Computed values

We ran PBEsol on the Pd-Pt-Ni compound Pd2PtNi9 in P4/mmm, no. 123 (on the lattice of Fe2PtNi9) and found that its average distance from each atom to its closest neighbor is 2.490 angstrom and its mean distance between the palladium site and the 12 closest atoms is 2.492 angstrom.

When iridium platinum nickel silicide (Ir2PtNiSi4) in Amm2, no. 38 (on the lattice of Co2PtNiSi4) is calculated with r²SCAN, the average distance from each atom to its closest neighbor is 2.306 angstrom and the mean distance between the iridium site and the 11 closest atoms is 2.584 angstrom.

We ran r²SCAN on the Mg-Sn compound Mg3Sn5 in Pmmm, no. 47 (on the lattice of In3Sn5) and found that its average distance from each atom to its closest neighbor is 3.217 angstrom and its mean distance between the magnesium site and the 12 closest atoms is 3.365 angstrom.

We ran r²SCAN on chromium platinum fluoride (CrPtF6) in P-31c, no. 163 (on the lattice of CoPtF6) and found that its average distance from each atom to its closest neighbor is 1.923 angstrom and its mean distance between the chromium site and the 6 closest atoms is 1.904 angstrom.

When Pb2ZnSTe2 in I4/mmm (on the lattice of Pb2CdSTe2) is calculated with r²SCAN, the average distance from each atom to its closest neighbor is 2.610 angstrom and the mean distance between the zinc site and the 6 closest atoms is 3.011 angstrom.

When C26H16O2 in P21/c, no. 14 (+3% biaxial strain in the (010) plane, other dimensions held) is calculated with r2SCAN+D3(BJ), the average distance from each atom to its closest neighbor is 1.164 angstrom, the shortest bond length from C to its first coordination sphere is 1.077 angstrom and the longest C–neighbour distance in the first coordination sphere is 1.446 angstrom.

We ran r²SCAN on AgYS2O8 in C2/m (on the lattice of AgInS2O8) and found that its average distance from each atom to its closest neighbor is 1.608 angstrom and its mean distance between the yttrium site and the 6 closest atoms is 2.235 angstrom.

We ran PBEsol on CrAsSe in Pca21, no. 29 (spins 90° spiral) and found that its average distance from each atom to its closest neighbor is 2.473 angstrom.

We ran HSE06 on hexagonal diamond elemental silicon in P63/mmc, no. 194 (+1.5% shear strain between [11-20] and [0001]) and found that its average distance from each atom to its closest neighbor is 2.347 angstrom, its shortest bond length from Si to its first coordination sphere is 2.347 angstrom and its longest Si–neighbour distance in the first coordination sphere is 2.369 angstrom.

We ran PBEsol on the V-Hg compound VHg in P21/m, no. 11 (on the lattice of VAu) and found that its average distance from each atom to its closest neighbor is 2.534 angstrom and its mean distance between the mercury site and the 12 closest atoms is 2.861 angstrom.

We ran r²SCAN on VPt3 in Pmmn (on the lattice of NbPt3) and found that its average distance from each atom to its closest neighbor is 2.756 angstrom and its mean distance between the vanadium site and the 12 closest atoms is 2.803 angstrom.

When SrZrO3 in R3c (on the lattice of SrTiO3) is calculated with PBEsol, the average distance from each atom to its closest neighbor is 2.051 angstrom and the mean distance between the zirconium site and the 6 closest atoms is 1.997 angstrom.

We ran r²SCAN on CsGeO6Cl in P312, no. 149 and found that its average distance from each atom to its closest neighbor is 1.860 angstrom, its cell length a is 4.747 angstrom and its unit-cell parameter c is 6.808 angstrom.

When strontium calcium copper oxide (SrCaCu4O4) in I-4m2, no. 119 (+4.5% shear strain between [100] and [001]) is calculated with HSE06, the average distance from each atom to its closest neighbor is 1.948 angstrom.

We ran HSE06 on CaGaAsO in P63mc, no. 186 (+2.25% shear strain between [0001] and [1-100]) and found that its average distance from each atom to its closest neighbor is 2.126 angstrom, its shortest bond length from Ga to its first coordination sphere is 1.867 angstrom and its longest Ga–neighbour distance in the first coordination sphere is 1.867 angstrom.

When the Ti-Nb compound Ti5Nb in Amm2, no. 38 (-3% uniaxial strain along [001], other dimensions held) is calculated with r²SCAN, the average distance from each atom to its closest neighbor is 2.789 angstrom, the shortest bond length from Nb to its first coordination sphere is 2.781 angstrom and the longest Nb–neighbour distance in the first coordination sphere is 3.559 angstrom.

When Ge2Sb4SeTe7 in Pm, no. 6 (+3.38% shear strain between [010] and [001]) is calculated with r2SCAN+rVV10, the average distance from each atom to its closest neighbor is 2.942 angstrom, the shortest bond length from Ge to its first coordination sphere is 2.809 angstrom and the longest Ge–neighbour distance in the first coordination sphere is 2.818 angstrom.

When Sr2HFBr2 in P-4m2 (on the lattice of Ba2HFBr2) is calculated with HSE06, the average distance from each atom to its closest neighbor is 2.856 angstrom and the mean distance between the strontium site and the 4 closest atoms is 2.600 angstrom.

When SnGe4SiN8 in Pm (+5.4% shear strain between [100] and [010]) is calculated with r²SCAN, the average distance from each atom to its closest neighbor is 1.817 angstrom, the shortest bond length from Sn to its first coordination sphere is 1.946 angstrom and the longest Sn–neighbour distance in the first coordination sphere is 2.014 angstrom.

We ran r²SCAN on lanthanum yttrium bismuth telluride (La2YBiTe2) in Imm2, no. 44 (+2.4% uniaxial strain along [001], other dimensions held) and found that its average distance from each atom to its closest neighbor is 3.200 angstrom, its shortest bond length from Te to its first coordination sphere is 3.183 angstrom and its longest Te–neighbour distance in the first coordination sphere is 3.336 angstrom.

We ran r²SCAN on niobium telluride (Nb5Te4) in I4/m, no. 87 (+1.12% shear strain between [001] and [100]) and found that its average distance from each atom to its closest neighbor is 2.806 angstrom, its shortest bond length from Te to its first coordination sphere is 2.789 angstrom and its longest Te–neighbour distance in the first coordination sphere is 3.019 angstrom.

We ran r2SCAN+D3(BJ) on PS2 in P-3m1 (on the lattice of AsS2) and found that its average distance from each atom to its closest neighbor is 2.378 angstrom and its mean distance between the phosphorus site and the 6 closest atoms is 2.378 angstrom.

When ordered TaW4.5Mo0.5 in P-3m1, no. 164 (+1.6% biaxial strain in the (11-20) plane, other dimensions held) is calculated with r²SCAN, the average distance from each atom to its closest neighbor is 2.768 angstrom, the shortest bond length from Mo to its first coordination sphere is 2.764 angstrom and the longest Mo–neighbour distance in the first coordination sphere is 2.794 angstrom.

When HfSn2PtS8 in P3m1 (+3.6% biaxial strain in the (0001) plane, other dimensions held) is calculated with r2SCAN+rVV10, the average distance from each atom to its closest neighbor is 2.552 angstrom, the shortest bond length from Sn to its first coordination sphere is 2.598 angstrom and the longest Sn–neighbour distance in the first coordination sphere is 2.599 angstrom.

We ran PBEsol on cadmium mercury zinc telluride (Cd2HgZn2Te5) in I-4m2, no. 119 (on the lattice of Mg2HgZn2Te5) and found that its average distance from each atom to its closest neighbor is 2.702 angstrom and its mean distance between the cadmium site and the 4 closest atoms is 2.789 angstrom.

We ran HSE06 on barium strontium lead oxide (Ba3Sr2PbO6) in C2, no. 5 (on the lattice of Ba3Sr2CaO6) and found that its average distance from each atom to its closest neighbor is 2.511 angstrom and its mean distance between the lead site and the 6 closest atoms is 2.677 angstrom.

When tantalum niobium cobalt silicide (TaNbCo2Si4) in P-4m2, no. 115 (on the lattice of TaNbCo2Al4) is calculated with r²SCAN, the average distance from each atom to its closest neighbor is 2.633 angstrom and the mean distance between the silicon site and the 12 closest atoms is 2.742 angstrom.

When the Co-Mn-Ni compound CoMn2Ni6 in C2/m, no. 12 (on the lattice of CoPd2Ni6) is calculated with PBEsol, the average distance from each atom to its closest neighbor is 2.491 angstrom and the mean distance between the manganese site and the 12 closest atoms is 2.541 angstrom.

When CsNbI5Cl in P1, no. 1 (on the lattice of RbNbI5Cl) is calculated with PBEsol, the average distance from each atom to its closest neighbor is 2.762 angstrom and the mean distance between the cesium site and the 11 closest atoms is 3.927 angstrom.

When magnesium telluride in Fm-3m, no. 225 (+1% uniaxial strain along [001], other dimensions held) is calculated with HSE06, the average distance from each atom to its closest neighbor is 2.962 angstrom, the shortest bond length from Te to its first coordination sphere is 2.962 angstrom and the longest Te–neighbour distance in the first coordination sphere is 2.992 angstrom.

We ran HSE06 on calcium tin oxide in I4/mcm, no. 140 (on the lattice of SrSnO3) and found that its average distance from each atom to its closest neighbor is 2.158 angstrom and its mean distance between the calcium site and the 8 closest atoms is 2.679 angstrom.

When the Pd-Al compound Pd3Al in Cmmm, no. 65 (on the lattice of Ni3Al) is calculated with PBEsol, the average distance from each atom to its closest neighbor is 2.446 angstrom and the mean distance between the palladium site and the 12 closest atoms is 2.505 angstrom.